Simulation summary

triclinic C16H21ClNRu [P-1] | r2SCAN+SOC | valence-band spin splitting Δv 0.00 meV | α (VB spin splitting) 0.00 eV Å | SOC-induced conduction-band spin splitting 0.00 meV | linear spin-splitting coefficient of the conduction band 0.00 eV Å